DFT results

Compound, Symmetry, Method, Remark, net magnetic moment μ [μB/atom], experiment
Be₃MnN₄, "Pmn2₁, No. 31", PBE, -, 0.12, -
Na2GeSi, C2/c, r2SCAN, -, 0.00, -
MgV₂O₆ (magnesium metavanadate), "C2, No. 5", r2SCAN+U, -, 0.00, -
TlAuF₂, "I4/mcm, No. 140", HSE06, -, 0.00, -
Nb₂WB₂, "Cmmm, No. 65", r2SCAN, -, 0.00, -
Lu₂Co₁₇, "P6₃/mmc, No. 194", r2SCAN, -, 1.50, "saturation moment per atom 1.44 μB (Th2Ni17 type, 4.2 K)"
Cs₂AgLaCl₆, "Fm3̄m, No. 225", r2SCAN, -, 0.00, -
Ag₅Cl₇, "I4/mmm, No. 139", HSE06, -, 0.00, -
Na₃Zn₂IrO₆, "C2/m, No. 12", r2SCAN, the magnetic order is undecided, 0.00, -
Ba₂V₅O₉, "P4/mmm, No. 123", PBE, -, 0.00, -
Heusler ScPd₂In, "Fm3̄m, No. 225", PBE, -, 0.00, -
Tl₂HgO₂, "C2/m, No. 12", rev-vdW-DF2, -, 0.00, -
Cd(NH₃)(NH₂)I, "Cm, No. 8", optB86b-vdW, -, 0.00, -
Sn₂P₂Se₆ (tin selenohypodiphosphate), "C2/m, No. 12", optB86b-vdW, -, 0.00, -
Cs₅AuTe₂, "C2/c, No. 15", PBE, -, 0.00, -
MoNi₄, "I4/m, No. 87", PBE, -, 0.00, -